Computed values

When a Ga atom (bonded to 4 O at 1.80 to 1.91 Å) in amorphous 2:3:1 indium-gallium-zinc oxide (defect-free, melt-quenched sample 8) is calculated with HSE06 on r2SCAN geometries (remark: such values missed their lab check; a learned potential made the glass; the sign means little, as η is near 1), the NQCC C_Q for Ga-71 is -16.4 MHz.

We ran PBE0-D3(BJ)/SMD//B3LYP-D4 on NH₃-assisted hydrolysis of the Si–Ge bond in the SiGe cluster model SiH₂(OH)-GeH₃ in aqueous solution (3 additional explicit water molecules, 1 M etchant, direct pathway without an adduct, not the lowest path found) (remark: this method missed its lab check; ωB97M-V's barriers for Ge and SiGe are far above those from measured etch rates) and found that its maximum Gibbs energy rise from the reactants or any minimum to a later transition state at 25 °C is 44.7 kJ mol⁻¹.

We ran TASK on r2SCAN geometries on Fd-3m Ge_(1−x)Zn_x with x = 0.781% (3.4×10²⁰ substitutional Zn atoms per cm³) (neutral dopants arranged periodically, fixed undoped r2SCAN cell, without spin-orbit interaction, E_c evaluated at L) (remark: not checked against measurements) and found that its Γ-valley energy relative to the conduction band minimum in the undoped host is -0.077 eV, its doping-induced shift of the Γ valley relative to the conduction band edge is 0.007 eV, its energy of the conduction-band valley 0.81 of the way from the zone centre to X in the undoped crystal, measured from the conduction-band edge is 0.439 eV and its (E_Δ − E_c)_doped − (E_Δ − E_c)_undoped for the conduction valley at k = 0.81 ΓX is -0.004 eV.

We ran PBEsol ΔSCF on r2SCAN+rVV10 geometries on an F atom (in C5H2F6O2; bonded to C; one of 6 alike) of reacted hexafluoroacetylacetone (enol) (inserted into a surface Si-Si bond) on Si(100)-(2×1):H,NH₂ with one of each on every dimer and all NH₂ along the same edge of the row (coverage 0.85 × 10¹⁴ cm⁻²) (remark: not checked against measurements; other products may be lower) and found that its F 1s chemical shift relative to F bonded to C in gas-phase Hhfac, mean over 6 alike atoms is -2.31 eV.

We ran PBEsol on an ordered alloy with P substituting for 1 of 16 Ge atoms in Ge in Fd-3m, cubic (cell formula Ge₁₅P, SG F-43m, charge 0) and found that its average cell edge a reduced to the host unit cell is 5.673 Å.

We ran ωB97X-D3(BJ) on the product complex of the gas-phase ligand exchange Cu(dmap)2 + Al(CH3)2Cl → Cu(dmap)Cl + Al(dmap)(CH3)2 (doublet; dmap: 1-dimethylamino-2-propoxide) and found that its Cu-O internuclear distance for the bond broken in going from reactants to products is 1.93 Å, its MBO of the Cu–O bond that breaks in the reaction is 0.45, its Al-Cl internuclear distance for the bond broken in going from reactants to products is 4.74 Å, its MBO of the Al–Cl bond that breaks in the reaction is 0.00, its distance between the Cu and Cl atoms that become bonded in the reaction is 2.20 Å and its Cu-Cl MBO (bond formed on reaction) is 0.87.

When an O atom (bonded to 4 Ga; 3.90 Å from the defect) at an O vacancy (charge +2; the missing O was bonded to 4 Ga; nearest metals Ga at 2.1 Å, Ga at 2.2 Å, Ga at 2.3 Å, Ga at 2.5 Å and Ga at 3.4 Å) in non-crystalline Ga₂O₃ is calculated with r2SCAN (remark: such values missed their lab check; a learned potential made the glass), the ¹⁷O C_Q is 3.55 MHz and the quadrupole asymmetry parameter η is 0.72.

When polar orthorhombic (Pca21) HfO₂ with Sc on 6.25% of the cation sites and P on 6.25% of the cation sites (mechanically free, single Hf₂₈Sc₂P₂O₆₄ SQS, monodomain, long axis as 1, polarization as 3, sign of P taken from the fluorite reference) is calculated with HSE06 (remark: not checked against measurements), the e33 is -1.58 C m⁻², the e31 is -2.22 C m⁻², the e32 is -1.70 C m⁻², the e15 is -0.70 C m⁻² and the e24 is 0.54 C m⁻².

When a surface O atom (bonded to H and 2 Hf; 0.2 Å below the adsorbate-free surface's top heavy atom) beside reacted HCl (split into Cl (on Hf) and H (on O)) on fluorinated monoclinic HfO2(001), with 7.6 bridging F per nm² (coverage 0.95 per nm²) is calculated with PBEsol ΔSCF on r2SCAN+rVV10 geometries (remark: its lab check passed, but had no case like this; one of several forms of this termination; the surface is metastable, as it has a lower form; other products may be lower), the BE(O 1s) relative to E_vac of the surface prior to adsorption (single-line experimental calibration) is 537.89 eV and the O 1s relative binding energy (substrate line set to zero) is 1.37 eV.

We ran DD-PBE0 on substitutional N on the O site in amorphous Ga-Zn-O (Ga:Zn = 1:2) (averaged across sites) (remark: a learned potential made the glass; not checked against measurements, and a related check on crystals missed; a single hole may be bound too weakly) and found that its defect correlation energy U_eff is 0.31 eV.

When Gaᵢ migration in rhombohedral perovskite AlLaO₃ (path: the lowest for long-range travel along one line, charge +3) is calculated with HSE06 (remark: rough, as the host's stress is far from linear; a rival form or path lies close; not checked against measurements), the lowest principal component of the activation elastic dipole tensor, transition state minus the orientation average of the ground state (positive if the crystal expands) is -4.9 eV, the ΔP_2 (ΔP_1 ≤ ΔP_2 ≤ ΔP_3), principal values of the saddle-point elastic dipole minus the orientation-averaged ground-state dipole, positive = expansive is -3.4 eV and the maximum eigenvalue of the elastic dipole difference P_saddle − ⟨P_gs⟩, with ⟨ ⟩ the average over orientations (positive = expansive) is 28.5 eV.

When HCOOH adsorbed on Ir(111) precovered with 1.2 (EtCp) per nm² (1.61 nm² cell) is calculated with rev-vdW-DF2 (remark: this method missed its lab check on clean surfaces), the binding energy to the surface (negative if bound) is -0.64 eV.

We ran r2SCAN on an H atom (neighbours In at 1.78 Å (which has 5 O); nearest O at 2.56 and 2.62 Å; H at 1.62 Å) at two interstitial H from a split H2 (charge 0; as one H on metal and a hydroxyl; the metals nearest to either H are In at 1.8 Å, In at 2.6 Å, In at 2.6 Å, In at 2.6 Å and In at 2.7 Å) in amorphous 4:1:1 indium-gallium-zinc oxide (remark: such values missed their lab check, which had only other elements; a learned potential made the glass) and found that its nuclear quadrupole coupling constant C_Q of ²H is 0.049 MHz and its quadrupole asymmetry parameter η is 0.20.

We ran HSE06 on an O vacancy near the interface of a HfO₂ and SiO₂ bilayer on Si(001), HfO₂ outermost (1.7 Å inside a-SiO₂, from interface 3, the second interface of SiO₂ with HfO₂, at a 2-fold Si-coordinated site) (remark: one site in one model) and found that its net spin magnetic moment in charge state +2 is 0.00 μB and its nearest Si–Si spacing across the vacancy for q = +2 is 4.49 Å.

We ran rev-vdW-DF2//r2SCAN+rVV10 on the reaction HBr(g) → HBr(surface, split or whole) on α-Al₂O₃(1-102) following HBr adsorption on the bare surface to θ = 4.1 nm⁻² (simulation cell with a 1.22 nm² cross-section parallel to the surface) (remark: not checked against measurements) and found that its avg. reaction energy, zero to current coverage is -1.85 eV and its coverage-averaged reaction energy, 1.6 nm⁻² → this coverage is -1.83 eV.

When the point defect Co_Zr in monoclinic ZrO₂ in P2₁/c, monoclinic (charge +2, spin 5/2, about C1 symmetry, nucleus: Co with 6 O at 1.73 to 2.18 Å, part of the defect and with the most spin) is calculated with DD-PBE0 on HSE06 geometries (remark: a lower, rearranged state exists; the ground state is unsure), the atomic spin population (Voronoi partitioning) is 2.481 electrons.

We ran optB86b-vdW on r2SCAN geometries on Zr in solid solution in cubic W in Pm-3n, cubic (remark: the same calculation in r2SCAN missed its lab check on differences between solutes) and found that its equilibrium E_a for diffusion via vacancies, from the ground-state site is 6.49 eV.

We ran ωB97M-V//r2SCAN+rVV10 on the reaction SiH2Cl2(g) + H* → SiH2Cl* + HCl(g) (exchange with a surface group; the molecule's Cl atom bonds to the surface group's H atom, and the rest of the molecule stays on the surface) at a surface N atom on H-terminated GaN(000-1) (θ(H) = 3/4, in-plane cell area 1.05 nm²) (remark: not checked against measurements; the products lie above the transition state; the saddle covers only part of the step) and found that its activation energy from the adsorbed state is 0.06 eV, its apparent barrier referenced to separated reactants is -1.68 eV and its overall energy barrier including desorption (largest rise from any state to a later one) is 1.94 eV.

When the reaction Cu(P(CH3)3)(acac)* → Cu(acac)* + P(CH3)3* on Al-terminated θ-CuAl2(001) precovered with 15.9 Al per nm² (1.83 nm² cell, acac: acetylacetonate) is calculated with harmonic transition-state theory on r2SCAN+rVV10//rev-vdW-DF2 (remark: the same calculation in rev-vdW-DF2 missed its lab check on clean surfaces' barriers; may be too fast, as any rise to the separated fragments isn't counted), the log10 of the reaction probability per gas-surface collision at 300 °C is 0.0.

When Ti substituting for Al at the coincidence interface of Al3Sc(111) with N-terminated WC-type TaN(0001) (one solute atom per 0.87 nm², matched at 1:4 surface cells, rotated by 0°, TaN strained by -1.6% and -1.6%) is calculated with r2SCAN (remark: this method missed its lab check; an idealized interface, with no sites tried inside the TaN; a lower, rearranged form isn't counted; may not be fully relaxed; the conductor would break within itself first; the fracture surfaces are metastable), the Rice-Wang change in cleavage work per impurity atom (negative when embrittling), impurity left on the TaN side of the cleaved interface is -2.60 eV and the segregation-induced change in W_sep per unit area (solute staying on the TaN fracture surface) is -0.48 J/m^2.

We ran ωB97M-V/SMD//B3LYP-D4 on H₃PO₄-assisted hydrolysis of the Si–O bond in the silicon oxynitride cluster model SiF₃-OSi(NH₂)₃ in aqueous solution (microsolvated by 3 extra waters, 1 mol/L etchant, associative route) (remark: this method missed its lab check; another of the molecules may react from a side branch more easily) and found that its Δ‡G at 25 °C (greatest increase from the reactants or any preceding local minimum, counting those off the path) is 41.0 kJ mol⁻¹ and its log10 of the Eyring rate constant per bond (s⁻¹) at 25 °C and 1 M etchant is 5.6.

We ran binary-encounter-Bethe (BEB) theory on G0W0 levels//ωB97X-D3(BJ) on gaseous ZrMe(OMe) (name: methoxo(methyl)zirconium) (remark: not checked against measurements; a ground state's spin is unsure) and found that its maximum total electron-impact ionization cross section is 14.9 Å² and its electron energy at the ionization cross section maximum is 67 eV.

We ran rev-vdW-DF2 on Mg in place of one Si atom 3.8 Å below the Co/Si-terminated CoSi2(110) surface (remark: this method missed its lab check on pure metals) and found that its substitutional energy of Mg at the Si site (μ_Mg and μ_Si from the pure solids) is 1.13 eV.

We ran TASK on r2SCAN geometries on F_O-substituted α-Ga₂O₃ (R-3c) at an F fraction of 1.04% on the O site, 6.5×10²⁰ cm⁻³ (periodically repeated neutral dopants, lattice constants fixed at the undoped r2SCAN values, no SOC) (remark: not checked against measurements) and found that its valence-band shift ΔE_v relative to the undoped crystal, aligned at the host cores is -0.019 eV, its unfolded spectral weight of the valence band maximum is 97 %, its F-projected weight of the valence-band edge is 0.0 %, its CBM shift upon doping, with host-core alignment is -0.063 eV, its conduction-band-edge spectral weight after doping is 99 % and its fluorine character of the conduction band edge is 0.3 %.

When an O atom (bonded to 1 In, 1 Ga and 1 Zn at 1.84 to 2.06 Å) in amorphous 1:2:1 indium-gallium-zinc oxide (defect-free, melt-quenched sample 8) is calculated with HSE06 on r2SCAN geometries (remark: such values missed their lab check; a learned potential made the glass), the ¹⁷O C_Q is 5.49 MHz.

When N_O near the a-HfO₂/a-In₂O₃ interface (a-In₂O₃ side of interface 1, d = 0.6 Å) is calculated with HISS (remark: one site in one model; the glass itself may hold the carrier; includes a wider rearrangement of the stack; the same calculation in HSE06 missed its lab check), the +2/-1 CTL referenced to the VBM of amorphous In₂O₃ is 2.80 eV.

We ran RPBE//r2SCAN+rVV10 on the reaction Ga(CH3)3(g) + NH2* → NH(Ga(CH3)2)* + CH4(g) (exchange with a surface group; the two bonds swap partners) at a surface Al atom on otherwise unpassivated AlN(10-10) surface (with an H-terminated N neighbour, 1.23 nm² supercell) (remark: not checked against measurements; includes a rearrangement after desorption; other bonds change too; the reference surface relaxed to a lower form; the surface rearranged as it relaxed) and found that its energy of desorption of the gaseous product is -1.04 eV.

When an In atom (bonded to 5 O; to 6 O without the defect; 2.46 Å from the defect) at an O vacancy (charge 0; the missing O was bonded to 4 In; nearest metals In at 1.4 Å, In at 2.0 Å, In at 2.4 Å, In at 2.5 Å and Zn at 3.3 Å) in amorphous In-Zn-O with In:Zn = 1:1 is calculated with r2SCAN (remark: such values missed their lab check, which had only other elements; a learned potential made the glass), the nuclear quadrupole interaction constant C_Q(¹¹⁵In) is 288 MHz and the quadrupole asymmetry parameter η is 0.84.

When the reaction HCl(g) → HCl(surface, split or whole) on amorphous InGaZnO₄ with 3.4 HCl nm⁻² adsorbed on the clean surface (simulation cell with a 1.16 nm² cross-section parallel to the surface) is calculated with r2SCAN+rVV10 (remark: not checked against measurements; a rebuilt layer, which a real surface needn't reach; one patch of a glass that a learned potential made), the avg. reaction energy, zero to current coverage is -2.44 eV and the coverage-averaged reaction energy, 1.7 nm⁻² → this coverage is -2.47 eV.

We ran TASK on r2SCAN+rVV10 geometries on a shorted capacitor of polar (Pca21) HfO2 (001) between Mo(110) electrodes (8 cation planes thick, bcc Mo strained to fit the film, abrupt single-domain model, polarization counted from cubic fluorite, with 1/2 O added for each outermost cation at its top interface, polarized away from the top interface) (remark: the same calculation in HSE06 missed its lab check) and found that its n-type Schottky barrier with polarisation pointing away from the interface is 2.24 eV, its φ_Bn at the interface where P points from the film into the electrode is 2.88 eV, its hole barrier height for polarization directed away from the interface is 3.62 eV and its p-type Schottky barrier with polarisation pointing towards the interface is 2.99 eV.

When the reaction Ru(CH3)Cl(CO)3* + H* → RuCl(CO)3* + CH4* on Al/Ru-terminated RuAl(110) is calculated with RPBE//rev-vdW-DF2 (remark: a much lower path may exist), the energy barrier measured from the isolated adsorbed reactants is 1.50 eV.

When the reaction O-H* + MgCp2 → O-Mg(C5H5)* + CpH (first ligand exchange) on hydroxylated TiO₂ (anatase) (001), 4.7 terminal OH/nm^2 (cell cross-section 1.28 nm² parallel to the surface) is calculated with transition-state theory on rev-vdW-DF2//r2SCAN+rVV10 (remark: r2SCAN+rVV10 missed its lab check on barriers; a structure isn't fully relaxed; charge probably enters the slab's conduction band, so it's sensitive to the k-mesh and method), the log10 k_ads→TS (k in s⁻¹) at 100 °C is 9.5, the log10 k_ads→TS (k in s⁻¹) at 200 °C is 10.3, the log10 k_ads→TS (k in s⁻¹) at 300 °C is 10.8 and the log10 k_ads→TS (k in s⁻¹) at 400 °C is 11.2.